First-principles data

With DFT (r2SCAN), we obtain for La1 Ni1 Sn3 (I4mm) a N_5d(EF) of La in states/(eV·La atom) of 0.28, a N_4f(EF) of La in states/(eV·La atom) of 0.11, a N_3d(EF) of Ni in states/(eV·Ni atom) of 0.21, a N_5s(EF) of Sn in states/(eV·Sn atom) of 0.044 and a N_5p(EF) of Sn in states/(eV·Sn atom) of 0.17.
With DFT (r2SCAN), we obtain for Ge5 La5 Ni2 (C2/m) a N_5d(EF) of La in states/(eV·La atom) of 0.59, a N_4f(EF) of La in states/(eV·La atom) of 0.090, a N_3d(EF) of Ni in states/(eV·Ni atom) of 0.62, a N_4s(EF) of Ge in states/(eV·Ge atom) of 0.029 and a N_4p(EF) of Ge in states/(eV·Ge atom) of 0.51.
With DFT (r2SCAN), we obtain for Mg2 Pt1 Sc1 (Cmcm) a N_3d(EF) of Sc in states/(eV·Sc atom) of 0.93 and a N_5d(EF) of Pt in states/(eV·Pt atom) of 0.13.
Calculations on La6 Sc1 Zn5 (Cmmm) with DFT (r2SCAN) yield a N_5d(EF) of La in states/(eV·La atom) of 1.20, a N_4f(EF) of La in states/(eV·La atom) of 0.12, a N_3d(EF) of Sc in states/(eV·Sc atom) of 0.91 and a N_3d(EF) of Zn in states/(eV·Zn atom) of 0.017.
With DFT (r2SCAN), we obtain for NaCaNi (P-3m1) a N_3d(EF) of Ca in states/(eV·Ca atom) of 0.32 and a N_3d(EF) of Ni in states/(eV·Ni atom) of 0.43.
Calculations on Os2 Pr1 Si2 (I4/mmm) with DFT (r2SCAN) yield a N_5d(EF) of Pr in states/(eV·Pr atom) of 0.50, a N_5d(EF) of Os in states/(eV·Os atom) of 0.62 and a N_3p(EF) of Si in states/(eV·Si atom) of 0.15.
Calculations on Tb5 Tl3 (P63/mcm) with DFT (r2SCAN) yield a N_5d(EF) of Tb in states/(eV·Tb atom) of 1.09, a N_6s(EF) of Tl in states/(eV·Tl atom) of 0.020 and a N_6p(EF) of Tl in states/(eV·Tl atom) of 1.02.
Calculations on CaAuZnSi2 (I-4m2) with DFT (r2SCAN) yield a N_3d(EF) of Ca in states/(eV·Ca atom) of 0.21, a N_5d(EF) of Au in states/(eV·Au atom) of 0.081, a N_3d(EF) of Zn in states/(eV·Zn atom) of 0.010 and a N_3p(EF) of Si in states/(eV·Si atom) of 0.25.
With DFT (r2SCAN), we obtain for Rh2 Sb1 Te3 (Pm) a N_4d(EF) of Rh in states/(eV·Rh atom) of 0.63, a N_5s(EF) of Sb in states/(eV·Sb atom) of 0.11, a N_5p(EF) of Sb in states/(eV·Sb atom) of 0.19, a N_5s(EF) of Te in states/(eV·Te atom) of 0.073 and a N_5p(EF) of Te in states/(eV·Te atom) of 0.29.
Calculations on Ca3 Ga3 Zn8 (Immm) with DFT (r2SCAN) yield a N_3d(EF) of Ca in states/(eV·Ca atom) of 0.54, a N_3d(EF) of Zn in states/(eV·Zn atom) of 0.007, a N_4s(EF) of Ga in states/(eV·Ga atom) of 0.050 and a N_4p(EF) of Ga in states/(eV·Ga atom) of 0.33.
Calculations on La2 Ni1 Rh1 (Fm-3m) with DFT (r2SCAN) yield a N_5d(EF) of La in states/(eV·La atom) of 0.49, a N_4f(EF) of La in states/(eV·La atom) of 0.061, a N_3d(EF) of Ni in states/(eV·Ni atom) of 0.36 and a N_4d(EF) of Rh in states/(eV·Rh atom) of 0.25.
Calculations on Be4 Co1 Cu3 (P4/mmm) with DFT (r2SCAN) yield a N_3d(EF) of Co in states/(eV·Co atom) of 0.48 and a N_3d(EF) of Cu in states/(eV·Cu atom) of 0.11.
With DFT (r2SCAN), we obtain for Nb1 Ru2 Ta3 (Cmmm) a N_5d(EF) of Ta in states/(eV·Ta atom) of 0.31, a N_4d(EF) of Nb in states/(eV·Nb atom) of 0.42 and a N_4d(EF) of Ru in states/(eV·Ru atom) of 0.27.
Calculations on La2 Pd1 Si1 (P21/m) with DFT (r2SCAN) yield a N_5d(EF) of La in states/(eV·La atom) of 0.67, a N_4f(EF) of La in states/(eV·La atom) of 0.079, a N_4d(EF) of Pd in states/(eV·Pd atom) of 0.15 and a N_3p(EF) of Si in states/(eV·Si atom) of 0.31.
With r2SCAN+U+rVV10, we obtain for Tl3CoBr6 (Cmc21) a N_6s(EF) of Tl in states/(eV·Tl atom) of 0.60, a N_6p(EF) of Tl in states/(eV·Tl atom) of 0.053, a N_3d(EF) of Co in states/(eV·Co atom) of 0.16 and a N_4p(EF) of Br in states/(eV·Br atom) of 0.61.
With DFT (r2SCAN), we obtain for C18 Ru12 Th11 (I-43m) a N_6d(EF) of Th in states/(eV·Th atom) of 0.31, a N_5f(EF) of Th in states/(eV·Th atom) of 0.20, a N_4d(EF) of Ru in states/(eV·Ru atom) of 0.45 and a N_2p(EF) of C in states/(eV·C atom) of 0.12.
Calculations on LaRuZn2 (P21/m) with DFT (r2SCAN) yield a N_5d(EF) of La in states/(eV·La atom) of 0.67, a N_4f(EF) of La in states/(eV·La atom) of 0.12, a N_4d(EF) of Ru in states/(eV·Ru atom) of 0.90 and a N_3d(EF) of Zn in states/(eV·Zn atom) of 0.013.
With DFT (r2SCAN), we obtain for Ni1 Rh1 Zn1 Zr1 (F-43m) a N_4d(EF) of Zr in states/(eV·Zr atom) of 0.70, a N_3d(EF) of Ni in states/(eV·Ni atom) of 0.82, a N_4d(EF) of Rh in states/(eV·Rh atom) of 0.53 and a N_3d(EF) of Zn in states/(eV·Zn atom) of 0.011.
Calculations on As2 Ge1 Y4 (I-42d) with DFT (r2SCAN) yield a N_4d(EF) of Y in states/(eV·Y atom) of 0.81, a N_4s(EF) of Ge in states/(eV·Ge atom) of 0.007, a N_4p(EF) of Ge in states/(eV·Ge atom) of 0.12, a N_4s(EF) of As in states/(eV·As atom) of 0.008 and a N_4p(EF) of As in states/(eV·As atom) of 0.096.
With DFT (r2SCAN), we obtain for Au1 Dy1 Pb1 (F-43m) a N_5d(EF) of Dy in states/(eV·Dy atom) of 0.065, a N_5d(EF) of Au in states/(eV·Au atom) of 0.003, a N_6s(EF) of Pb in states/(eV·Pb atom) of 0.00 and a N_6p(EF) of Pb in states/(eV·Pb atom) of 0.018.
Calculations on CoRuAlSi (Pmmm) with DFT (r2SCAN) yield a N_3d(EF) of Co in states/(eV·Co atom) of 0.36, a N_4d(EF) of Ru in states/(eV·Ru atom) of 0.25, a N_3p(EF) of Al in states/(eV·Al atom) of 0.070 and a N_3p(EF) of Si in states/(eV·Si atom) of 0.12.
Calculations on Hf4 Sn1 Te5 (C2/m) with r2SCAN+rVV10 yield a N_5d(EF) of Hf in states/(eV·Hf atom) of 0.71, a N_5s(EF) of Sn in states/(eV·Sn atom) of 0.006, a N_5p(EF) of Sn in states/(eV·Sn atom) of 0.090, a N_5s(EF) of Te in states/(eV·Te atom) of 0.005 and a N_5p(EF) of Te in states/(eV·Te atom) of 0.13.
Calculations on strontium monogermanide (Pnma) with DFT (r2SCAN) yield a N_4d(EF) of Sr in states/(eV·Sr atom) of 0.26, a N_4s(EF) of Ge in states/(eV·Ge atom) of 0.021 and a N_4p(EF) of Ge in states/(eV·Ge atom) of 0.14.
With DFT (r2SCAN), we obtain for L12 ZrPt3 a N_4d(EF) of Zr in states/(eV·Zr atom) of 0.22 and a N_5d(EF) of Pt in states/(eV·Pt atom) of 0.031.
With DFT (r2SCAN), we obtain for SrPtP (P-6m2) a N_4d(EF) of Sr in states/(eV·Sr atom) of 0.20, a N_5d(EF) of Pt in states/(eV·Pt atom) of 0.38 and a N_3p(EF) of P in states/(eV·P atom) of 0.46.
Calculations on Pb1 Se8 V4 (C2/m) with DFT (r2SCAN) yield a N_6s(EF) of Pb in states/(eV·Pb atom) of 0.014, a N_6p(EF) of Pb in states/(eV·Pb atom) of 0.084, a N_3d(EF) of V in states/(eV·V atom) of 0.91 and a N_4p(EF) of Se in states/(eV·Se atom) of 0.12.
With DFT (r2SCAN), we obtain for Au3 Ba6 Sn1 (P21/m) a N_5d(EF) of Ba in states/(eV·Ba atom) of 0.68, a N_5d(EF) of Au in states/(eV·Au atom) of 0.022, a N_5s(EF) of Sn in states/(eV·Sn atom) of 0.029 and a N_5p(EF) of Sn in states/(eV·Sn atom) of 0.73.
With DFT (r2SCAN), we obtain for LaMg8Ir4 (I4/mmm) a N_5d(EF) of La in states/(eV·La atom) of 0.99, a N_4f(EF) of La in states/(eV·La atom) of 0.047 and a N_5d(EF) of Ir in states/(eV·Ir atom) of 0.57.
With r2SCAN+rVV10, we obtain for Au1 Sb1 Se3 Sr1 (P21/m) a N_4d(EF) of Sr in states/(eV·Sr atom) of 0.023, a N_5d(EF) of Au in states/(eV·Au atom) of 0.11, a N_5s(EF) of Sb in states/(eV·Sb atom) of 0.004, a N_5p(EF) of Sb in states/(eV·Sb atom) of 0.007 and a N_4p(EF) of Se in states/(eV·Se atom) of 0.070.
Calculations on Ac3 Pt4 Si2 (C2/m) with DFT (r2SCAN) yield a N_6d(EF) of Ac in states/(eV·Ac atom) of 0.53, a N_5f(EF) of Ac in states/(eV·Ac atom) of 0.11, a N_5d(EF) of Pt in states/(eV·Pt atom) of 0.25 and a N_3p(EF) of Si in states/(eV·Si atom) of 0.65.
With r2SCAN+rVV10, we obtain for Bi2 Ca1 Zr1 (R-3m) a N_3d(EF) of Ca in states/(eV·Ca atom) of 0.12, a N_4d(EF) of Zr in states/(eV·Zr atom) of 0.44, a N_6s(EF) of Bi in states/(eV·Bi atom) of 0.001 and a N_6p(EF) of Bi in states/(eV·Bi atom) of 0.13.
Calculations on Mn1 Pt3 Te8 (R-3m) with r2SCAN+rVV10 yield a N_3d(EF) of Mn in states/(eV·Mn atom) of 0.25, a N_5d(EF) of Pt in states/(eV·Pt atom) of 0.13, a N_5s(EF) of Te in states/(eV·Te atom) of 0.007 and a N_5p(EF) of Te in states/(eV·Te atom) of 0.29.